DFT results

r2SCAN+D3(BJ)+SOC gives the (0001) surface of D024 ZrPt3 [P63/mmc] (20.8 Å film) a work function φ of 5.02 eV.
HSE06 gives Ti₅Co₆Cu (001) [Immm] (18.1 Å thick layer) a work function φ of 4.55 eV.
PBEsol gives a sheet of In3Se4 a work function φ of 5.08 eV.
BEEF-vdW gives a two-dimensional structure of OsOCl₂ [Immm] (1 layer thick) (remark: doubtful) a work function φ of 5.31 eV.
r2SCAN gives La₂ScTe₂S₂ (100) [I4/mmm] (4.8 Å thick layer) a work function φ of 3.31 eV.
r2SCAN+rVV10 predicts that Ti₄C₂GeSn (11-20) [P-6m2] (6.2 Å thick layer) has a work function φ of 3.57 eV.
r2SCAN+SOC gives the (010) surface of Pt4Pd3 [Immm] (5.9 Å film) a work function φ of 5.41 eV.
PBEsol predicts that the (10-11) surface of Fe3Ga2 [R-3m] (13.5 Å film) has a work function φ of 4.30 eV.
PBEsol gives a thin (11-20)-oriented layer of Hf₄InC₂Sb (around 8 Å in thickness, indices relative to the ordered structure's axes, outermost Sb exchanged for As) a work function φ of 3.72 eV.
PBEsol predicts that ZrSi2-type HfGe₂ (110) (11.0 Å thick layer) has a work function φ of 3.36 eV.
HSE06 predicts that a thin (100)-oriented layer of BaGa₃Al (around 11 angstroms thick, outermost aluminum swapped out for magnesium) has a work function φ of 3.28 eV.
PBEsol+SOC gives the (110) surface of PuTe [Fm-3m] (8.7 Å film) a work function φ of 3.21 eV.
mBEEF gives ThCr2Si2-type SrCo₂Si₂ (100) [I4/mmm] (5.8 Å thick layer) a work function φ of 3.75 eV.
r2SCAN gives La₃ScZn₄ (110) [P4/mmm] (4.9 Å thick layer) a work function φ of 3.00 eV.
LDA predicts that the (100) surface of AgCuZn2 [I-4m2] (5.6 Å film) has a work function φ of 4.65 eV.
PBEsol gives TaVGe (100) [P4/nmm] (3.6 Å thick layer) a work function φ of 4.29 eV.
SG4 gives the (100) surface of Cu5Ge [C2/m] (15.3 Å film) a work function φ of 4.11 eV.
vdW-DF-cx predicts that a two-dimensional structure of Cu₂VS₄ (remark: doubtful) has a work function φ of 5.90 eV.
EV93 gives the (010) surface of Cr5Fe3 [Cmmm] (5.9 Å film) (remark: doubtful) a work function φ of 4.25 eV.
PBEsol predicts that the (100) surface of HfNbAu [P4/nmm] (3.4 Å film) has a work function φ of 3.80 eV.
r2SCAN+SOC gives the (100) surface of MgRu2Sn2 [P4/mbm] (11.2 Å film) a work function φ of 4.41 eV.
HSE06 predicts that a thin (010)-oriented layer of MgPd₃P (~8 Å thick, indexed on the ordered crystal's axes) has a work function φ of 4.52 eV.
r2SCAN predicts that the (110) surface of Sc4Rh3Cu [P4/mmm] (6.7 Å film) has a work function φ of 3.92 eV.
HSE06 predicts that TaNbPd (100) [P4/nmm] (8.2 Å thick layer) has a work function φ of 3.82 eV.
HSE06 gives a thin (110)-oriented layer of HfTi₂Se (~10 Å thick, indexed on the ordered crystal's axes) a work function φ of 3.24 eV.
LDA gives Ni₃Sn₄ (10-11) [R-3m] (10.5 Å thick layer) a work function φ of 4.59 eV.
PBEsol gives Fe₂CoAl (110) [F-43m] (8.0 Å thick layer) a work function φ of 4.86 eV.
PBEsol predicts that MoPtPdNi (110) [P4mm] (7.7 Å thick layer) has a work function φ of 4.96 eV.
r2SCAN gives Ir₂Pt (001) [Cmcm] (9.6 Å thick layer) a work function φ of 5.67 eV.
TM predicts that Sr₅Mg (10-10) [P-62m] (18.2 Å thick layer) has a work function φ of 2.59 eV.
HSE06 predicts that CaScSe₂ (10-10) [R-3m] (5.7 Å thick layer) has a work function φ of 3.36 eV.
HISS+SOC predicts that the (11-20) surface of VWTaC3 [P3m1] (7.6 Å film) has a work function φ of 4.22 eV.